First-principles data

crystal, space group, method, magnetization M [Bohr magnetons per atom]
Zr4Co4Ge7, "I4/mmm, #139", PBEsol, 0.00